Compound	Space group	Method	Shear modulus μ [GPa]	Elastic modulus (E) [GPa]	Negative ratio of transverse to axial strain	Density [g/cm^3]	Hydrostatic bulk modulus [GPa]	Universal elastic anisotropy (A_U)
KC₃O₄N₃	#12	DFT (r2SCAN)	8.6	22.9	0.33	2.17	15.1	6.4